DFT results

[r2SCAN+rVV10 shifted to the HSE06 gap] C16H14N2OS in No. 4: refractive index n (λ → ∞) = 1.85, clamped-ion dielectric permittivity ε(∞) = 3.43, refractive index at 589 nm = 1.97, long-wavelength refractive-index anisotropy = 0.253, birefringence value (Δn) at λ = 589 nm = 0.422, photon energy at which the direct absorption coefficient reaches 1 μm⁻¹ = 2.65 eV
[r2SCAN shifted to the HSE06 gap] magnesium sulfide in No. 160: refractive index n (λ → ∞) = 1.97, clamped-ion dielectric permittivity ε(∞) = 3.87, refractive index at 589 nm = 2.02, long-wavelength refractive-index anisotropy = 0.009, birefringence value (Δn) at λ = 589 nm = 0.011, Vd = 25 [experimental value: MgS (Fm-3m): refractive index 2.268 (at 589 nm, 298 K); MgS (rock salt, Fm-3m): electronic permittivity 5.1]
[r2SCAN+rVV10 shifted to the HSE06 gap] NaSCN·2H2O in No. 2: refractive index n (λ → ∞) = 1.65, clamped-ion dielectric permittivity ε(∞) = 2.72, refractive index at 589 nm = 1.68, long-wavelength refractive-index anisotropy = 0.365, birefringence value (Δn) at λ = 589 nm = 0.405, Vd = 30
[r2SCAN+rVV10 shifted to the HSE06 gap] Tl2PbBeCl6 in R3: refractive index n (λ → ∞) = 1.88, clamped-ion dielectric permittivity ε(∞) = 3.55, refractive index at 589 nm = 1.93, long-wavelength refractive-index anisotropy = 0.057, birefringence value (Δn) at λ = 589 nm = 0.061, Vd = 25
[r2SCAN shifted to the HSE06 gap] Rb3EuSb2O6 in No. 164: refractive index n (λ → ∞) = 1.84, clamped-ion dielectric permittivity ε(∞) = 3.37, refractive index at 589 nm = 1.93, long-wavelength refractive-index anisotropy = 0.090, birefringence value (Δn) at λ = 589 nm = 0.138, photon energy at which the direct absorption coefficient reaches 1 μm⁻¹ = 2.79 eV
[r2SCAN shifted to the HSE06 gap] In3Al13S21 in Cm: refractive index n (λ → ∞) = 2.22, clamped-ion dielectric permittivity ε(∞) = 4.93, refractive index at 589 nm = 2.31, long-wavelength refractive-index anisotropy = 0.013, birefringence value (Δn) at λ = 589 nm = 0.015, Vd = 18
[r2SCAN+rVV10 shifted to the HSE06 gap] Sr4BiNTe in Cmcm: refractive index n (λ → ∞) = 2.64, clamped-ion dielectric permittivity ε(∞) = 6.98, refractive index at 589 nm = 3.07, long-wavelength refractive-index anisotropy = 0.071, birefringence value (Δn) at λ = 589 nm = 0.152, photon energy at which the direct absorption coefficient reaches 1 μm⁻¹ = 1.71 eV
[r2SCAN+rVV10 shifted to the HSE06 gap] SrCeAg2Br8 in No. 2: refractive index n (λ → ∞) = 2.07, clamped-ion dielectric permittivity ε(∞) = 4.29, refractive index at 589 nm = 2.07, long-wavelength refractive-index anisotropy = 0.161, birefringence value (Δn) at λ = 589 nm = 0.380, photon energy at which the direct absorption coefficient reaches 1 μm⁻¹ = 1.68 eV